| compound | method | remark | result |
|---|---|---|---|
| glassy Hf0.65Ba0.35O1.65 | r2SCAN+rVV10 | a learned potential made the glass | constant-volume specific heat (harmonic approximation, 500 K) 0.317 J g⁻¹ K⁻¹; constant-volume specific heat (harmonic approximation, 600 K) 0.325 J g⁻¹ K⁻¹ |
| glassy As21Sb40Se30Si9 | r2SCAN+rVV10 | a learned potential made the glass | constant-volume specific heat (harmonic approximation, 500 K) 0.269 J g⁻¹ K⁻¹; constant-volume specific heat (harmonic approximation, 600 K) 0.271 J g⁻¹ K⁻¹ |
| glassy Al0.61Mg0.23B0.16OxNy (N/(N+O) = 0.47) | r2SCAN+rVV10 | a learned potential made the glass | constant-volume specific heat (harmonic approximation, 100 K) 0.233 J g⁻¹ K⁻¹; constant-volume specific heat (harmonic approximation, 150 K) 0.414 J g⁻¹ K⁻¹; constant-volume specific heat (harmonic approximation, 200 K) 0.575 J g⁻¹ K⁻¹; constant-volume specific heat (harmonic approximation, 250 K) 0.708 J g⁻¹ K⁻¹; constant-volume specific heat (harmonic approximation, 300 K) 0.815 J g⁻¹ K⁻¹; constant-volume specific heat (harmonic approximation, 400 K) 0.966 J g⁻¹ K⁻¹ |
| glassy Si0.7Al0.3OxNy (N/(N+O) = 0.26) | r2SCAN+rVV10 | a learned potential made the glass | constant-volume specific heat (harmonic approximation, 100 K) 0.224 J g⁻¹ K⁻¹; constant-volume specific heat (harmonic approximation, 150 K) 0.382 J g⁻¹ K⁻¹; constant-volume specific heat (harmonic approximation, 200 K) 0.520 J g⁻¹ K⁻¹; constant-volume specific heat (harmonic approximation, 250 K) 0.638 J g⁻¹ K⁻¹; constant-volume specific heat (harmonic approximation, 300 K) 0.735 J g⁻¹ K⁻¹; constant-volume specific heat (harmonic approximation, 400 K) 0.882 J g⁻¹ K⁻¹ |
| glassy Zr0.6Ba0.4O1.6 | r2SCAN+rVV10 | a learned potential made the glass | constant-volume specific heat (harmonic approximation, 500 K) 0.440 J g⁻¹ K⁻¹; constant-volume specific heat (harmonic approximation, 600 K) 0.451 J g⁻¹ K⁻¹ |
| amorphous In69Zn31 oxide | r2SCAN+rVV10 | a learned potential made the glass | constant-volume specific heat (harmonic approximation, 500 K) 0.443 J g⁻¹ K⁻¹; constant-volume specific heat (harmonic approximation, 600 K) 0.455 J g⁻¹ K⁻¹ |
| amorphous Ge28As26Sb15Se31 | r2SCAN+rVV10 | a learned potential made the glass | constant-volume specific heat (harmonic approximation, 500 K) 0.297 J g⁻¹ K⁻¹; constant-volume specific heat (harmonic approximation, 600 K) 0.298 J g⁻¹ K⁻¹ |
| amorphous Si64La22Mg8K6 oxide | r2SCAN+rVV10 | a learned potential made the glass | constant-volume specific heat (harmonic approximation, 500 K) 0.696 J g⁻¹ K⁻¹; constant-volume specific heat (harmonic approximation, 600 K) 0.733 J g⁻¹ K⁻¹ |
| glassy Ba0.3Si0.3Zr0.22La0.18O1.61 | r2SCAN+rVV10 | a learned potential made the glass | constant-volume specific heat (harmonic approximation, 100 K) 0.195 J g⁻¹ K⁻¹; constant-volume specific heat (harmonic approximation, 150 K) 0.271 J g⁻¹ K⁻¹; constant-volume specific heat (harmonic approximation, 200 K) 0.328 J g⁻¹ K⁻¹; constant-volume specific heat (harmonic approximation, 250 K) 0.371 J g⁻¹ K⁻¹; constant-volume specific heat (harmonic approximation, 300 K) 0.404 J g⁻¹ K⁻¹; constant-volume specific heat (harmonic approximation, 400 K) 0.448 J g⁻¹ K⁻¹ |
| amorphous Si2N2O | r2SCAN+rVV10 | a learned potential made the glass | constant-volume specific heat (harmonic approximation, 500 K) 0.959 J g⁻¹ K⁻¹; constant-volume specific heat (harmonic approximation, 600 K) 1.03 J g⁻¹ K⁻¹ |
| glassy C0.43Si0.31H0.26 (mass density 2.373 g cm⁻³) | r2SCAN+rVV10 | a learned potential made the glass | constant-volume specific heat (harmonic approximation, 100 K) 0.173 J g⁻¹ K⁻¹; constant-volume specific heat (harmonic approximation, 150 K) 0.346 J g⁻¹ K⁻¹; constant-volume specific heat (harmonic approximation, 200 K) 0.521 J g⁻¹ K⁻¹; constant-volume specific heat (harmonic approximation, 250 K) 0.684 J g⁻¹ K⁻¹; constant-volume specific heat (harmonic approximation, 300 K) 0.827 J g⁻¹ K⁻¹; constant-volume specific heat (harmonic approximation, 400 K) 1.05 J g⁻¹ K⁻¹ |
| glassy Ge26Se37Si18Te19 | r2SCAN+rVV10 | a learned potential made the glass | constant-volume specific heat (harmonic approximation, 500 K) 0.313 J g⁻¹ K⁻¹; constant-volume specific heat (harmonic approximation, 600 K) 0.315 J g⁻¹ K⁻¹ |
| glassy Al0.59Sr0.29Hf0.12O1.415 | r2SCAN+rVV10 | a learned potential made the glass | constant-volume specific heat (harmonic approximation, 500 K) 0.609 J g⁻¹ K⁻¹; constant-volume specific heat (harmonic approximation, 600 K) 0.635 J g⁻¹ K⁻¹ |
| glassy Al19N31Zr50 | r2SCAN | a learned potential made the glass | constant-volume specific heat (harmonic approximation, 100 K) 0.190 J g⁻¹ K⁻¹; constant-volume specific heat (harmonic approximation, 150 K) 0.272 J g⁻¹ K⁻¹; constant-volume specific heat (harmonic approximation, 200 K) 0.325 J g⁻¹ K⁻¹; constant-volume specific heat (harmonic approximation, 250 K) 0.360 J g⁻¹ K⁻¹; constant-volume specific heat (harmonic approximation, 300 K) 0.383 J g⁻¹ K⁻¹; constant-volume specific heat (harmonic approximation, 400 K) 0.410 J g⁻¹ K⁻¹ |
| glassy Si0.45B0.32Al0.23O1.725 | r2SCAN+rVV10 | a learned potential made the glass; the cells have voids | constant-volume specific heat (harmonic approximation, 100 K) 0.288 J g⁻¹ K⁻¹; constant-volume specific heat (harmonic approximation, 150 K) 0.443 J g⁻¹ K⁻¹; constant-volume specific heat (harmonic approximation, 200 K) 0.577 J g⁻¹ K⁻¹; constant-volume specific heat (harmonic approximation, 250 K) 0.691 J g⁻¹ K⁻¹; constant-volume specific heat (harmonic approximation, 300 K) 0.788 J g⁻¹ K⁻¹; constant-volume specific heat (harmonic approximation, 400 K) 0.938 J g⁻¹ K⁻¹ |
| glassy S34Sb15Se51 | r2SCAN+rVV10 | a learned potential made the glass | constant-volume specific heat (harmonic approximation, 500 K) 0.350 J g⁻¹ K⁻¹; constant-volume specific heat (harmonic approximation, 600 K) 0.353 J g⁻¹ K⁻¹ |
| amorphous Fe70B24P6 | r2SCAN | a learned potential made the glass | constant-volume specific heat (harmonic approximation, 500 K) 0.534 J g⁻¹ K⁻¹; constant-volume specific heat (harmonic approximation, 600 K) 0.545 J g⁻¹ K⁻¹ |
| glassy Ge22Se52Si14Te12 | r2SCAN+rVV10 | a learned potential made the glass | constant-volume specific heat (harmonic approximation, 500 K) 0.317 J g⁻¹ K⁻¹; constant-volume specific heat (harmonic approximation, 600 K) 0.320 J g⁻¹ K⁻¹ |
| glassy Ga10Ge15Se75 | r2SCAN+rVV10 | a learned potential made the glass | constant-volume specific heat (harmonic approximation, 100 K) 0.221 J g⁻¹ K⁻¹; constant-volume specific heat (harmonic approximation, 150 K) 0.265 J g⁻¹ K⁻¹; constant-volume specific heat (harmonic approximation, 200 K) 0.287 J g⁻¹ K⁻¹; constant-volume specific heat (harmonic approximation, 250 K) 0.299 J g⁻¹ K⁻¹; constant-volume specific heat (harmonic approximation, 300 K) 0.306 J g⁻¹ K⁻¹; constant-volume specific heat (harmonic approximation, 400 K) 0.313 J g⁻¹ K⁻¹ |
| amorphous In42Sn40W18 oxide | r2SCAN+rVV10 | a learned potential made the glass | constant-volume specific heat (harmonic approximation, 100 K) 0.156 J g⁻¹ K⁻¹; constant-volume specific heat (harmonic approximation, 150 K) 0.226 J g⁻¹ K⁻¹; constant-volume specific heat (harmonic approximation, 200 K) 0.280 J g⁻¹ K⁻¹; constant-volume specific heat (harmonic approximation, 250 K) 0.320 J g⁻¹ K⁻¹; constant-volume specific heat (harmonic approximation, 300 K) 0.350 J g⁻¹ K⁻¹; constant-volume specific heat (harmonic approximation, 400 K) 0.389 J g⁻¹ K⁻¹ |
| glassy Si0.85Ba0.15OxNy (N/(N+O) = 0.52) | r2SCAN+rVV10 | a learned potential made the glass | constant-volume specific heat (harmonic approximation, 100 K) 0.193 J g⁻¹ K⁻¹; constant-volume specific heat (harmonic approximation, 150 K) 0.304 J g⁻¹ K⁻¹; constant-volume specific heat (harmonic approximation, 200 K) 0.402 J g⁻¹ K⁻¹; constant-volume specific heat (harmonic approximation, 250 K) 0.486 J g⁻¹ K⁻¹; constant-volume specific heat (harmonic approximation, 300 K) 0.557 J g⁻¹ K⁻¹; constant-volume specific heat (harmonic approximation, 400 K) 0.664 J g⁻¹ K⁻¹ |
| glassy Sn0.61Zn0.39O1.61 | r2SCAN+rVV10 | a learned potential made the glass | constant-volume specific heat (harmonic approximation, 500 K) 0.474 J g⁻¹ K⁻¹; constant-volume specific heat (harmonic approximation, 600 K) 0.488 J g⁻¹ K⁻¹ |
| amorphous Ge43Se40S17 | r2SCAN+rVV10 | a learned potential made the glass | constant-volume specific heat (harmonic approximation, 500 K) 0.356 J g⁻¹ K⁻¹; constant-volume specific heat (harmonic approximation, 600 K) 0.359 J g⁻¹ K⁻¹ |
| glassy Al0.73Ba0.22B0.05OxNy (N/(N+O) = 0.47) | r2SCAN+rVV10 | a learned potential made the glass | constant-volume specific heat (harmonic approximation, 100 K) 0.195 J g⁻¹ K⁻¹; constant-volume specific heat (harmonic approximation, 150 K) 0.303 J g⁻¹ K⁻¹; constant-volume specific heat (harmonic approximation, 200 K) 0.397 J g⁻¹ K⁻¹; constant-volume specific heat (harmonic approximation, 250 K) 0.474 J g⁻¹ K⁻¹; constant-volume specific heat (harmonic approximation, 300 K) 0.533 J g⁻¹ K⁻¹; constant-volume specific heat (harmonic approximation, 400 K) 0.615 J g⁻¹ K⁻¹ |
| amorphous Fe73B22W5 | r2SCAN | a learned potential made the glass | constant-volume specific heat (harmonic approximation, 100 K) 0.205 J g⁻¹ K⁻¹; constant-volume specific heat (harmonic approximation, 150 K) 0.293 J g⁻¹ K⁻¹; constant-volume specific heat (harmonic approximation, 200 K) 0.347 J g⁻¹ K⁻¹; constant-volume specific heat (harmonic approximation, 250 K) 0.382 J g⁻¹ K⁻¹; constant-volume specific heat (harmonic approximation, 300 K) 0.405 J g⁻¹ K⁻¹; constant-volume specific heat (harmonic approximation, 400 K) 0.432 J g⁻¹ K⁻¹ |
| glassy Ge36Sb31Te33 | r2SCAN+rVV10 | a learned potential made the glass | constant-volume specific heat (harmonic approximation, 100 K) 0.183 J g⁻¹ K⁻¹; constant-volume specific heat (harmonic approximation, 150 K) 0.208 J g⁻¹ K⁻¹; constant-volume specific heat (harmonic approximation, 200 K) 0.219 J g⁻¹ K⁻¹; constant-volume specific heat (harmonic approximation, 250 K) 0.225 J g⁻¹ K⁻¹; constant-volume specific heat (harmonic approximation, 300 K) 0.228 J g⁻¹ K⁻¹; constant-volume specific heat (harmonic approximation, 400 K) 0.231 J g⁻¹ K⁻¹ |
| amorphous In80Sn20 oxide | r2SCAN+rVV10 | a learned potential made the glass | constant-volume specific heat (harmonic approximation, 100 K) 0.164 J g⁻¹ K⁻¹; constant-volume specific heat (harmonic approximation, 150 K) 0.237 J g⁻¹ K⁻¹; constant-volume specific heat (harmonic approximation, 200 K) 0.292 J g⁻¹ K⁻¹; constant-volume specific heat (harmonic approximation, 250 K) 0.333 J g⁻¹ K⁻¹; constant-volume specific heat (harmonic approximation, 300 K) 0.362 J g⁻¹ K⁻¹; constant-volume specific heat (harmonic approximation, 400 K) 0.398 J g⁻¹ K⁻¹ |
| glassy Hf0.67Si0.28Al0.05OxNy (N/(N+O) = 0.5) | r2SCAN+rVV10 | a learned potential made the glass | constant-volume specific heat (harmonic approximation, 100 K) 0.118 J g⁻¹ K⁻¹; constant-volume specific heat (harmonic approximation, 150 K) 0.176 J g⁻¹ K⁻¹; constant-volume specific heat (harmonic approximation, 200 K) 0.224 J g⁻¹ K⁻¹; constant-volume specific heat (harmonic approximation, 250 K) 0.263 J g⁻¹ K⁻¹; constant-volume specific heat (harmonic approximation, 300 K) 0.293 J g⁻¹ K⁻¹; constant-volume specific heat (harmonic approximation, 400 K) 0.335 J g⁻¹ K⁻¹ |
| amorphous W53Zr28Al14Cu5 | r2SCAN | a learned potential made the glass | constant-volume specific heat (harmonic approximation, 500 K) 0.188 J g⁻¹ K⁻¹; constant-volume specific heat (harmonic approximation, 600 K) 0.189 J g⁻¹ K⁻¹ |
| glassy La0.53Si0.26Al0.21O1.63 | r2SCAN+rVV10 | a learned potential made the glass | constant-volume specific heat (harmonic approximation, 100 K) 0.192 J g⁻¹ K⁻¹; constant-volume specific heat (harmonic approximation, 150 K) 0.276 J g⁻¹ K⁻¹; constant-volume specific heat (harmonic approximation, 200 K) 0.339 J g⁻¹ K⁻¹; constant-volume specific heat (harmonic approximation, 250 K) 0.388 J g⁻¹ K⁻¹; constant-volume specific heat (harmonic approximation, 300 K) 0.425 J g⁻¹ K⁻¹; constant-volume specific heat (harmonic approximation, 400 K) 0.476 J g⁻¹ K⁻¹ |
| amorphous In88Ga6Si6 oxide | r2SCAN+rVV10 | a learned potential made the glass | constant-volume specific heat (harmonic approximation, 500 K) 0.433 J g⁻¹ K⁻¹; constant-volume specific heat (harmonic approximation, 600 K) 0.446 J g⁻¹ K⁻¹ |
| glassy Hf0.41Al0.39Si0.2OxNy (N/(N+O) = 0.45) | r2SCAN+rVV10 | a learned potential made the glass | constant-volume specific heat (harmonic approximation, 500 K) 0.466 J g⁻¹ K⁻¹; constant-volume specific heat (harmonic approximation, 600 K) 0.489 J g⁻¹ K⁻¹ |